crystal & symmetry & case & theory & remark & result \\
\hline
S4 Sn1 Ta1 & P2/m & isolated sheet, 2 ML & PBE+D3(BJ) & - & density of states within about 0.2 eV of the Fermi energy 0.403 states/eV per atom \\
α-Zr & - & (0001) surface plane, 7.7 Å thick film & GGA-PBEsol & - & density of states within about 0.2 eV of the Fermi energy 1.667 states/eV per atom \\
C2 W1 Zr1 & P-6m2 & (11-20) surface plane, 9.3 Å thick film & WC & - & density of states within about 0.2 eV of the Fermi energy 0.533 states/eV per atom \\
TaVS5 & Pmm2 & sheet, 2 layers & r2SCAN+D3(BJ) & - & density of states within about 0.2 eV of the Fermi energy 0.207 states/eV per atom \\
Al6 Co1 & - & slab cut parallel to the (100) plane, parent-cubic {310} orientation, thickness of about 9 Å, with replacement of the outermost aluminum by copper & r2SCAN+rVV10 & - & density of states within about 0.2 eV of the Fermi energy 0.326 states/eV per atom \\
Al1 Li1 Si1 & P4/nmm & - & r2SCAN+D3(BJ) & - & density of states within about 0.2 eV of the Fermi energy 0.091 states/eV per atom \\
TaP & P-6m2 & (11-20) surface, 11.6 Å film & GGA-PBE & - & density of states within about 0.2 eV of the Fermi energy 0.465 states/eV per atom \\
LuGa3 & Pm-3m & - & WC & - & density of states within about 0.2 eV of the Fermi energy 0.381 states/eV per atom \\
Ba & Fm-3m & (111) surface, 7.1 Å film & GGA-PBEsol & - & density of states within about 0.2 eV of the Fermi energy 1.987 states/eV per atom \\
Mn1 Sb4 & C2/m & - & GGA-PBE & - & density of states within about 0.2 eV of the Fermi energy 0.558 states/eV per atom; electron spin polarization in an energy window around EF -22.34 %; highest spin magnetic moment among all atomic sites 2.765 μ_B \\
Mo3CrN4 & P-6m2 & - & GGA-PBE & doubtful & density of states within about 0.2 eV of the Fermi energy 0.541 states/eV per atom; VRH shear modulus G 206.7 GPa; Hill-averaged Young's modulus 516.9 GPa; elastic stiffness coefficient c11 588.5 GPa; elastic stiffness coefficient c12 200.4 GPa; elastic stiffness coefficient c13 197.2 GPa \\
CuZn & - & (110) film, about 8 Å thick, with Ag for the outermost Cu & rSCAN & - & density of states within about 0.2 eV of the Fermi energy 0.362 states/eV per atom \\
C4 Hf2 Mo1 Ti1 & C2/m & (010) surface plane, 7.9 Å thick film & GGA-PBE & - & density of states within about 0.2 eV of the Fermi energy 0.327 states/eV per atom \\
VSnS4 & P2/m & sheet, 1 layer & PBE+D3(BJ) & - & density of states within about 0.2 eV of the Fermi energy 0.446 states/eV per atom; electron spin polarization in an energy window around EF 70.28 %; highest spin magnetic moment among all atomic sites 0.825 μ_B \\
CsCl-type RuSi & Pm-3m & (110) surface, 12.5 Å film & GGA-PBE & - & density of states within about 0.2 eV of the Fermi energy 0.311 states/eV per atom \\
PtNiGe2 & Pmc21 & (010) surface, 17.9 Å film & GGA-PBE & - & density of states within about 0.2 eV of the Fermi energy 0.433 states/eV per atom \\